Computed values

r2SCAN on HSE06 geometries run on HfO2 [Pca21], Ti on Hf's site next to interstitial H, charge +2, spin 1/2, about C1 symmetry, nucleus: Hf with 7 O at 2.11 to 2.22 Å, 2.16 Å from the atom with the most spin (remark: hardly checked against measurements for such a metal; the electron may be partly the host's own; the isotropic part lacks core polarization) finished: isotropic hyperfine coupling constant of ¹⁷⁷Hf = -14.1 MHz, dipolar ¹⁷⁷Hf hyperfine coupling constant T (A∥ = a_iso + 2T) = -0.45 MHz
HSE06 run on HfZrO4 [Pc], Si on Hf's site next to interstitial H, polar orthorhombic phase, Hf and Zr in alternate (001) planes, charge 0, spin 1/2, about C1 symmetry, nucleus: Hf with 7 O at 2.09 to 2.28 Å, 3.17 Å from the atom with the most spin (remark: this charge is never the stable one; the isotropic part lacks core polarization) finished: isotropic hyperfine coupling constant of ¹⁷⁷Hf = 4.94 MHz, dipolar ¹⁷⁷Hf hyperfine coupling constant T (A∥ = a_iso + 2T) = 0.52 MHz